DFT results

Calculations on Cl_O in monoclinic Ga₂O₃ (Wyckoff letter i, multiplicity 4, bonded to 3 Ga, mean bond length 1.91 Å) with r²SCAN yield a distance from the Cl atom to its nearest neighbour, Ga (charge +1) of 2.32 Å and a displacement of the Cl atom from the lattice site (charge +1) of 0.38 Å.

Calculations on Clᵢ in zinc-blende GaAs (F4̄3m) with r²SCAN yield a distance from the Cl atom to its nearest neighbour, Ga (charge +1) of 2.25 Å and a distance from the Cl atom to its nearest neighbour, Ga (charge -1) of 2.45 Å.